## amorphous indium zinc oxide (In:Zn = 1:1 in atomic ratio) with interstitial hydrogen, 162-atom model no. 1
DD-PBE0 + transition-state theory with r²SCAN prefactors results
remark: a learned potential made the glass; the activation energy is too high, to judge by measurements
log10 of the defect's diffusivity in cm²/s (charge +1, at 100 °C): -16.2
log10 of the defect's diffusivity in cm²/s (charge +1, at 200 °C): -13.1
log10 of the defect's diffusivity in cm²/s (charge +1, at 300 °C): -11.2
log10 of the defect's diffusivity in cm²/s (charge +1, at 400 °C): -9.8

## H interstitial in amorphous In-Ga-Zn-O (In:Ga:Zn = 10:1:1), 177-atom model no. 5
DD-PBE0 + transition-state theory with r²SCAN prefactors results
remark: a learned potential made the glass; the activation energy is too high, to judge by measurements
log10 of the defect's diffusivity in cm²/s (charge +1, at 100 °C): -19.1
log10 of the defect's diffusivity in cm²/s (charge +1, at 200 °C): -15.4
log10 of the defect's diffusivity in cm²/s (charge +1, at 300 °C): -12.9
log10 of the defect's diffusivity in cm²/s (charge +1, at 400 °C): -11.1

## an O vacancy in amorphous Ga-Zn oxide (Ga:Zn = 5:1), 174-atom sample no. 2
DD-PBE0 + transition-state theory with r²SCAN prefactors results
remark: a learned potential made the glass; not checked against measurements
log10 of the defect's diffusivity in cm²/s (at 100 °C, Fermi level at the conduction band minimum, with trapping at charge 0): -45.9
log10 of the defect's diffusivity in cm²/s (at 200 °C, Fermi level at the conduction band minimum, with trapping at charge 0): -36.2
log10 of the defect's diffusivity in cm²/s (at 300 °C, Fermi level at the conduction band minimum, with trapping at charge 0): -29.9
log10 of the defect's diffusivity in cm²/s (at 400 °C, Fermi level at the conduction band minimum, with trapping at charge 0): -25.4

## O vacancy in low-density a-InGaZnO4 (density 5.24 g/cm³), 168-atom model no. 6
r²SCAN + transition-state theory results
remark: a learned potential made the glass; not checked against measurements; corrected for the glass's own relaxation
log10 of the defect's diffusivity in cm²/s (at 100 °C, Fermi level at the conduction band minimum, with trapping at charge 0): -23.1
log10 of the defect's diffusivity in cm²/s (at 200 °C, Fermi level at the conduction band minimum, with trapping at charge 0): -18.6
log10 of the defect's diffusivity in cm²/s (at 300 °C, Fermi level at the conduction band minimum, with trapping at charge 0): -15.6
log10 of the defect's diffusivity in cm²/s (at 400 °C, Fermi level at the conduction band minimum, with trapping at charge 0): -13.4

## interstitial H in amorphous Ga-Zn oxide (Ga:Zn = 1:2), 156-atom sample no. 3
HISS + transition-state theory with r²SCAN prefactors results
remark: a learned potential made the glass; the activation energy is too high, to judge by measurements
log10 of the defect's diffusivity in cm²/s (charge +1, at 100 °C): -23.2
log10 of the defect's diffusivity in cm²/s (charge +1, at 200 °C): -18.3
log10 of the defect's diffusivity in cm²/s (charge +1, at 300 °C): -15.1
log10 of the defect's diffusivity in cm²/s (charge +1, at 400 °C): -12.9

## V_O in amorphous In-Zn-O (In:Zn = 1:3 at. ratio), sample-averaged
HISS + transition-state theory with r²SCAN prefactors results
remark: a learned potential made the glass; not checked against measurements
log10 of the defect's diffusivity in cm²/s (charge +2, at 100 °C): -21.3
log10 of the defect's diffusivity in cm²/s (charge +2, at 200 °C): -16.9
log10 of the defect's diffusivity in cm²/s (charge +2, at 300 °C): -14.1
log10 of the defect's diffusivity in cm²/s (charge +2, at 400 °C): -12.1

## V_O defect in amorphous In-Ga-Zn oxide, In/Ga/Zn = 1/3/6, sample-averaged
DD-PBE0 + transition-state theory with r²SCAN prefactors results
remark: a learned potential made the glass; not checked against measurements
log10 of the defect's diffusivity in cm²/s (charge +2, at 100 °C): -22.2
log10 of the defect's diffusivity in cm²/s (charge +2, at 200 °C): -17.8
log10 of the defect's diffusivity in cm²/s (charge +2, at 300 °C): -14.9
log10 of the defect's diffusivity in cm²/s (charge +2, at 400 °C): -12.9

## V_O in amorphous In-Ga-O (In:Ga = 1:5 at. ratio), 180-atom model no. 8
r²SCAN + transition-state theory results
remark: a learned potential made the glass; not checked against measurements
log10 of the defect's diffusivity in cm²/s (at 100 °C, Fermi level at the conduction band minimum, with trapping at charge 0): -21.3
log10 of the defect's diffusivity in cm²/s (at 200 °C, Fermi level at the conduction band minimum, with trapping at charge 0): -17.1
log10 of the defect's diffusivity in cm²/s (at 300 °C, Fermi level at the conduction band minimum, with trapping at charge 0): -14.4
log10 of the defect's diffusivity in cm²/s (at 400 °C, Fermi level at the conduction band minimum, with trapping at charge 0): -12.5

## H interstitial in amorphous In-Ga-Zn-O (In:Ga:Zn = 5:1:3), 168-atom model no. 5
HISS + transition-state theory with r²SCAN prefactors results
remark: a learned potential made the glass; the activation energy is too high, to judge by measurements
log10 of the defect's diffusivity in cm²/s (charge +1, at 100 °C): -22.9
log10 of the defect's diffusivity in cm²/s (charge +1, at 200 °C): -18.1
log10 of the defect's diffusivity in cm²/s (charge +1, at 300 °C): -14.9
log10 of the defect's diffusivity in cm²/s (charge +1, at 400 °C): -12.7

## an O vacancy in amorphous In-Ga-Zn oxide (In:Ga:Zn = 2:1:1), 171-atom sample no. 3
DD-PBE0 + transition-state theory with r²SCAN prefactors results
remark: a learned potential made the glass; not checked against measurements
log10 of the defect's diffusivity in cm²/s (at 100 °C, Fermi level at the conduction band minimum, with trapping at charge 0): -18.8
log10 of the defect's diffusivity in cm²/s (at 200 °C, Fermi level at the conduction band minimum, with trapping at charge 0): -14.9
log10 of the defect's diffusivity in cm²/s (at 300 °C, Fermi level at the conduction band minimum, with trapping at charge 0): -12.4
log10 of the defect's diffusivity in cm²/s (at 400 °C, Fermi level at the conduction band minimum, with trapping at charge 0): -10.6

## V_O defect in amorphous In-Ga-Zn oxide, In/Ga/Zn = 2/1/2, 161-atom model no. 2
DD-PBE0 + transition-state theory with r²SCAN prefactors results
remark: a learned potential made the glass; not checked against measurements
log10 of the defect's diffusivity in cm²/s (charge +2, at 100 °C): -20.2
log10 of the defect's diffusivity in cm²/s (charge +2, at 200 °C): -16.2
log10 of the defect's diffusivity in cm²/s (charge +2, at 300 °C): -13.6
log10 of the defect's diffusivity in cm²/s (charge +2, at 400 °C): -11.8

## H interstitial in amorphous In-Ga-Zn-O (In:Ga:Zn = 1:2:1), 171-atom model no. 5
HSE06 + transition-state theory with r²SCAN prefactors results
remark: a learned potential made the glass; the activation energy is too high, to judge by measurements; the highest saddle's energy is only estimated
log10 of the defect's diffusivity in cm²/s (at 100 °C, Fermi level at the conduction band minimum, with trapping at charge -1): -16.6
log10 of the defect's diffusivity in cm²/s (at 200 °C, Fermi level at the conduction band minimum, with trapping at charge -1): -13.4
log10 of the defect's diffusivity in cm²/s (at 300 °C, Fermi level at the conduction band minimum, with trapping at charge -1): -11.4
log10 of the defect's diffusivity in cm²/s (at 400 °C, Fermi level at the conduction band minimum, with trapping at charge -1): -10.0

## H interstitial in amorphous In-Ga-Zn-O (In:Ga:Zn = 3:1:2), 168-atom model no. 1
r²SCAN + transition-state theory results
remark: a learned potential made the glass; the activation energy is too high, to judge by measurements
log10 of the defect's diffusivity in cm²/s (charge +1, at 100 °C): -15.4
log10 of the defect's diffusivity in cm²/s (charge +1, at 200 °C): -12.7
log10 of the defect's diffusivity in cm²/s (charge +1, at 300 °C): -10.9
log10 of the defect's diffusivity in cm²/s (charge +1, at 400 °C): -9.7

## amorphous indium gallium oxide (In:Ga = 2:1 in atomic ratio) with interstitial hydrogen, 180-atom model no. 3
DD-PBE0 + transition-state theory with r²SCAN prefactors results
remark: a learned potential made the glass; the activation energy is too high, to judge by measurements
log10 of the defect's diffusivity in cm²/s (charge +1, at 100 °C): -20.7
log10 of the defect's diffusivity in cm²/s (charge +1, at 200 °C): -16.6
log10 of the defect's diffusivity in cm²/s (charge +1, at 300 °C): -13.8
log10 of the defect's diffusivity in cm²/s (charge +1, at 400 °C): -11.9

## an O vacancy in amorphous In-Ga-Zn oxide (In:Ga:Zn = 2:3:1), mean over samples
DD-PBE0 + transition-state theory with r²SCAN prefactors results
remark: a learned potential made the glass; not checked against measurements
log10 of the defect's diffusivity in cm²/s (at 100 °C, Fermi level at the conduction band minimum, with trapping at charge 0): -28.5
log10 of the defect's diffusivity in cm²/s (at 200 °C, Fermi level at the conduction band minimum, with trapping at charge 0): -22.6
log10 of the defect's diffusivity in cm²/s (at 300 °C, Fermi level at the conduction band minimum, with trapping at charge 0): -18.8
log10 of the defect's diffusivity in cm²/s (at 400 °C, Fermi level at the conduction band minimum, with trapping at charge 0): -16.0

## H interstitial in amorphous In-Ga-Zn-O (In:Ga:Zn = 1:4:1), 174-atom model no. 1
DD-PBE0 + transition-state theory with r²SCAN prefactors results
remark: a learned potential made the glass; the activation energy is too high, to judge by measurements
log10 of the defect's diffusivity in cm²/s (charge +1, at 100 °C): -17.8
log10 of the defect's diffusivity in cm²/s (charge +1, at 200 °C): -14.2
log10 of the defect's diffusivity in cm²/s (charge +1, at 300 °C): -12.0
log10 of the defect's diffusivity in cm²/s (charge +1, at 400 °C): -10.5

## an O vacancy in amorphous In-Ga oxide (In:Ga = 1:2), mean over samples
HISS + transition-state theory with r²SCAN prefactors results
remark: a learned potential made the glass; not checked against measurements
log10 of the defect's diffusivity in cm²/s (at 100 °C, Fermi level at the conduction band minimum, with trapping at charge 0): -28.3
log10 of the defect's diffusivity in cm²/s (at 200 °C, Fermi level at the conduction band minimum, with trapping at charge 0): -22.4
log10 of the defect's diffusivity in cm²/s (at 300 °C, Fermi level at the conduction band minimum, with trapping at charge 0): -18.5
log10 of the defect's diffusivity in cm²/s (at 400 °C, Fermi level at the conduction band minimum, with trapping at charge 0): -15.8

## H interstitial in amorphous In-Ga-Zn-O (In:Ga:Zn = 2:1:3), 162-atom model no. 5
HSE06 (relaxed in HSE06) + transition-state theory with r²SCAN prefactors results
remark: a learned potential made the glass; the activation energy is too high, to judge by measurements
log10 of the defect's diffusivity in cm²/s (charge +1, at 100 °C): -21.5
log10 of the defect's diffusivity in cm²/s (charge +1, at 200 °C): -17.2
log10 of the defect's diffusivity in cm²/s (charge +1, at 300 °C): -14.3
log10 of the defect's diffusivity in cm²/s (charge +1, at 400 °C): -12.4

## H interstitial in amorphous In-Ga-Zn-O (In:Ga:Zn = 3:2:1), 174-atom model no. 6
HISS + transition-state theory with r²SCAN prefactors results
remark: a learned potential made the glass; the activation energy is too high, to judge by measurements
log10 of the defect's diffusivity in cm²/s (charge +1, at 100 °C): -20.8
log10 of the defect's diffusivity in cm²/s (charge +1, at 200 °C): -16.6
log10 of the defect's diffusivity in cm²/s (charge +1, at 300 °C): -13.9
log10 of the defect's diffusivity in cm²/s (charge +1, at 400 °C): -12.0

## H interstitial in amorphous In-Ga-Zn-O (In:Ga:Zn = 5:1:6), 162-atom model no. 6
DD-PBE0 + transition-state theory with r²SCAN prefactors results
remark: a learned potential made the glass; the activation energy is too high, to judge by measurements
log10 of the defect's diffusivity in cm²/s (charge +1, at 100 °C): -15.8
log10 of the defect's diffusivity in cm²/s (charge +1, at 200 °C): -12.7
log10 of the defect's diffusivity in cm²/s (charge +1, at 300 °C): -10.7
log10 of the defect's diffusivity in cm²/s (charge +1, at 400 °C): -9.3

## interstitial H in amorphous Ga-Zn oxide (Ga:Zn = 2:1), 168-atom sample no. 5
r²SCAN + transition-state theory results
remark: a learned potential made the glass; the activation energy is too high, to judge by measurements
log10 of the defect's diffusivity in cm²/s (charge +1, at 100 °C): -17.6
log10 of the defect's diffusivity in cm²/s (charge +1, at 200 °C): -14.3
log10 of the defect's diffusivity in cm²/s (charge +1, at 300 °C): -12.2
log10 of the defect's diffusivity in cm²/s (charge +1, at 400 °C): -10.7

## amorphous indium zinc oxide (In:Zn = 1:2 in atomic ratio) with interstitial hydrogen, sample-averaged
HISS + transition-state theory with r²SCAN prefactors results
remark: a learned potential made the glass; the activation energy is too high, to judge by measurements
log10 of the defect's diffusivity in cm²/s (at 100 °C, Fermi level at the conduction band minimum, with trapping at charge -1): -18.7
log10 of the defect's diffusivity in cm²/s (at 200 °C, Fermi level at the conduction band minimum, with trapping at charge -1): -14.9
log10 of the defect's diffusivity in cm²/s (at 300 °C, Fermi level at the conduction band minimum, with trapping at charge -1): -12.5
log10 of the defect's diffusivity in cm²/s (at 400 °C, Fermi level at the conduction band minimum, with trapping at charge -1): -10.7

## amorphous gallium zinc oxide (Ga:Zn = 1:1 in atomic ratio) with interstitial hydrogen, 162-atom model no. 1
r²SCAN + transition-state theory results
remark: a learned potential made the glass; the activation energy is too high, to judge by measurements
log10 of the defect's diffusivity in cm²/s (at 100 °C, Fermi level at the conduction band minimum, with trapping at charge -1): -16.7
log10 of the defect's diffusivity in cm²/s (at 200 °C, Fermi level at the conduction band minimum, with trapping at charge -1): -13.4
log10 of the defect's diffusivity in cm²/s (at 300 °C, Fermi level at the conduction band minimum, with trapping at charge -1): -11.2
log10 of the defect's diffusivity in cm²/s (at 400 °C, Fermi level at the conduction band minimum, with trapping at charge -1): -9.7

## amorphous gallium zinc oxide (Ga:Zn = 1:5 in atomic ratio) with interstitial hydrogen, 150-atom model no. 4
DD-PBE0 + transition-state theory with r²SCAN prefactors results
remark: a learned potential made the glass; the activation energy is too high, to judge by measurements; the highest saddle's energy is only estimated
log10 of the defect's diffusivity in cm²/s (charge +1, at 100 °C): -15.5
log10 of the defect's diffusivity in cm²/s (charge +1, at 200 °C): -12.5
log10 of the defect's diffusivity in cm²/s (charge +1, at 300 °C): -10.6
log10 of the defect's diffusivity in cm²/s (charge +1, at 400 °C): -9.3

## V_O defect in amorphous In-Ga-Zn oxide, In/Ga/Zn = 1/1/2, 162-atom model no. 8
HISS + transition-state theory with r²SCAN prefactors results
remark: a learned potential made the glass; not checked against measurements; corrected for the glass's own relaxation
log10 of the defect's diffusivity in cm²/s (at 100 °C, Fermi level at the conduction band minimum, with trapping at charge 0): -25.2
log10 of the defect's diffusivity in cm²/s (at 200 °C, Fermi level at the conduction band minimum, with trapping at charge 0): -19.8
log10 of the defect's diffusivity in cm²/s (at 300 °C, Fermi level at the conduction band minimum, with trapping at charge 0): -16.2
log10 of the defect's diffusivity in cm²/s (at 400 °C, Fermi level at the conduction band minimum, with trapping at charge 0): -13.7

## amorphous indium gallium oxide (In:Ga = 3:1 in atomic ratio) with interstitial hydrogen, 180-atom model no. 5
HSE06 (relaxed in HSE06) + transition-state theory with r²SCAN prefactors results
remark: a learned potential made the glass; the activation energy is too high, to judge by measurements; the highest saddle's energy is only estimated
log10 of the defect's diffusivity in cm²/s (charge +1, at 100 °C): -22.2
log10 of the defect's diffusivity in cm²/s (charge +1, at 200 °C): -17.8
log10 of the defect's diffusivity in cm²/s (charge +1, at 300 °C): -14.9
log10 of the defect's diffusivity in cm²/s (charge +1, at 400 °C): -12.8

## an O vacancy in amorphous In2O3, mean over samples
HSE06 + transition-state theory with r²SCAN prefactors results
remark: a learned potential made the glass; not checked against measurements
log10 of the defect's diffusivity in cm²/s (charge +2, at 100 °C): -16.6
log10 of the defect's diffusivity in cm²/s (charge +2, at 200 °C): -13.4
log10 of the defect's diffusivity in cm²/s (charge +2, at 300 °C): -11.3
log10 of the defect's diffusivity in cm²/s (charge +2, at 400 °C): -9.8

## H interstitial in amorphous In-Ga-Zn-O (In:Ga:Zn = 1:3:2), sample-averaged
DD-PBE0 + transition-state theory with r²SCAN prefactors results
remark: a learned potential made the glass; the activation energy is too high, to judge by measurements
log10 of the defect's diffusivity in cm²/s (at 100 °C, Fermi level at the conduction band minimum, with trapping at charge -1): -23.3
log10 of the defect's diffusivity in cm²/s (at 200 °C, Fermi level at the conduction band minimum, with trapping at charge -1): -18.6
log10 of the defect's diffusivity in cm²/s (at 300 °C, Fermi level at the conduction band minimum, with trapping at charge -1): -15.5
log10 of the defect's diffusivity in cm²/s (at 400 °C, Fermi level at the conduction band minimum, with trapping at charge -1): -13.4

## V_O in amorphous In-Zn-O (In:Zn = 5:1 at. ratio), 174-atom model no. 2
DD-PBE0 + transition-state theory with r²SCAN prefactors results
remark: a learned potential made the glass; not checked against measurements
log10 of the defect's diffusivity in cm²/s (charge +2, at 100 °C): -15.3
log10 of the defect's diffusivity in cm²/s (charge +2, at 200 °C): -12.7
log10 of the defect's diffusivity in cm²/s (charge +2, at 300 °C): -11.0
log10 of the defect's diffusivity in cm²/s (charge +2, at 400 °C): -9.8

## H interstitial in amorphous In-Ga-Zn-O (In:Ga:Zn = 1:1:4), sample-averaged
HSE06 + transition-state theory with r²SCAN prefactors results
remark: a learned potential made the glass; the activation energy is too high, to judge by measurements
log10 of the defect's diffusivity in cm²/s (at 100 °C, Fermi level at the conduction band minimum, with trapping at charge -1): -17.0
log10 of the defect's diffusivity in cm²/s (at 200 °C, Fermi level at the conduction band minimum, with trapping at charge -1): -13.6
log10 of the defect's diffusivity in cm²/s (at 300 °C, Fermi level at the conduction band minimum, with trapping at charge -1): -11.4
log10 of the defect's diffusivity in cm²/s (at 400 °C, Fermi level at the conduction band minimum, with trapping at charge -1): -9.9

## a-Ga2O3:H_i, 180-atom model no. 4
HISS + transition-state theory with r²SCAN prefactors results
remark: a learned potential made the glass; the activation energy is too high, to judge by measurements
log10 of the defect's diffusivity in cm²/s (charge +1, at 100 °C): -20.2
log10 of the defect's diffusivity in cm²/s (charge +1, at 200 °C): -16.2
log10 of the defect's diffusivity in cm²/s (charge +1, at 300 °C): -13.6
log10 of the defect's diffusivity in cm²/s (charge +1, at 400 °C): -11.7

## V_O in amorphous In-Zn-O (In:Zn = 1:5 at. ratio), 150-atom model no. 4
HSE06 + transition-state theory with r²SCAN prefactors results
remark: a learned potential made the glass; not checked against measurements; the highest saddle's energy is only estimated
log10 of the defect's diffusivity in cm²/s (charge +2, at 100 °C): -17.3
log10 of the defect's diffusivity in cm²/s (charge +2, at 200 °C): -13.8
log10 of the defect's diffusivity in cm²/s (charge +2, at 300 °C): -11.6
log10 of the defect's diffusivity in cm²/s (charge +2, at 400 °C): -10.0